Ca$_{2}$Sn(101) (Pnma) deposited on ZnSiN$_{2}$(100) (Pna2$_{1}$) by r2SCAN+rVV10 => ideal work of separation 2.00 J/m², minimum interfacial distance 2.30 Å, interface dipole potential step ΔV -1.47 eV
Fm-3m Al(111) on P-3m1 MgAl2C2(0001) by r2SCAN+rVV10 (remark: this method failed a lab check: work of separation) => ideal work of separation 1.16 J/m²